Computed values

r2SCAN gives ordered Zr0.25Ti0.75C (R-3m, #166) a total magnetic moment per atom of 0.00 μB per atom.